Computed values

| compound | space group | system | functional | result |
|---|---|---|---|---|
| RbLi2AcF6 | P4/mmm | temperature: 300 | PET-MAD, anharmonic (SCPH), static frequency at 300 K, on a structure that the potential relaxed and DFT didn't | static frequency of the lowest-lying zone-centre optic mode at 300 K by SCPH with a machine-learning interatomic potential 68 1/cm |
| Na3TlF6 | R3 | - | r2SCAN, of the electrons alone, at long wavelengths | birefringence 0.009; refractive index 1.450 |
| tetragonal BaAl2Te4 | I422 | - | r2SCAN+rVV10 | static dielectric constant κ 9.8 |
| orthorhombic ZrNiPt2 | Cmcm | - | DFT (r2SCAN) | magnetic moment 0.00 μB per atom |
| rhombohedral NaSnI3 | R3c | - | r2SCAN+rVV10 | magnetic moment 0.00 μB per atom |
| tetragonal CaMg2SbN | P4/mmm | - | LAK | mass per unit volume 3.97 g/cm3 |
| orthorhombic Sr2Cu3O5 | Cmmm | - | r2SCAN, for the best-conducting or the mean polarisation | photon energy at which the imaginary part of the interband dielectric function reaches 1 (highest-conductivity polarization or polarization average) 1.87 eV; lowest plasmon energy for the most conductive or the average polarisation 2.86 eV |
| monoclinic RbTaOCl4 | P2/c | - | r2SCAN+rVV10 | V/N 24.3 Å³/atom |